Computed values

| Formula | System | Theory | Remark | Energy of the transition state less that on the clean surface, both relative to the gas [eV] |
|---|---|---|---|---|
| dissociation of adsorbed HCOOH into adsorbed CHOH and O on C6H6-precovered Mo(110) (1.7 C6H6 per nm²) | 1.75 nm² of surface per periodic cell | r2SCAN+rVV10//rev-vdW-DF2 | the same calculation in rev-vdW-DF2 missed its lab check on clean surfaces' barriers; the barrier may be too high, as the path starts above the reactants' lowest state; the clean surface's cell may differ in width | 0.09 |